Simulation summary

| crystal | space group | case | theory | result |
|---|---|---|---|---|
| ordered Ta₁.₅Nb₁.₅Sn | R32, #155 | spin-orbit: if heavy | Eliashberg theory (on r2SCAN's linear response, with PBEsol's spin-orbit correction) | ξ_clean (r²SCAN, incl. spin-orbit coupling correction, if any) 3 nm; superconducting gap variation across the Fermi surface (r2SCAN, SOC-corrected where applicable) 25 %; λep⟨(ħω)²⟩ in r²SCAN, including any correction for spin–orbit coupling 437 meV² |
| As1 Cu2 Ga3 S2 Se2 | I4̄m2, #119 | - | r²SCAN | formation energy -0.6 eV/atom |
| Cr1 N2 Ti1 | Cmcm, #63 | - | r²SCAN | net magnetic moment μ 0.0 μ_B/atom |
| Ga | P4₂/mnm, #136 | - | r²SCAN | middle principal plasma frequency normalised by the highest 0.82; solar absorptivity of a planar surface 16 %; visible light transmittance of a film 10 nm thick 15 %; −ε′/ε″ (633 nm) 1.89; R at 633 nm 86 %; variation of reflectance R with polarisation at 633 nm 8 points |
| Ga1 In1 O3 | R3c, #161 | - | r²SCAN | modulus of rigidity 81 GPa; E-modulus 213 GPa |
| F2 Sr2 Zn1 (105) | I4/mmm, #139 | - | r²SCAN | WF 2.9 eV |
| LiCu12Al16 | I-43m | - | PBEsol, from the Fermi surface | average plasma frequency ωp 5.03 eV |
| Ti3Ru3As2P | P-6 | - | r2SCAN+rVV10 | net magnetic moment μ 0.0 μ_B/atom |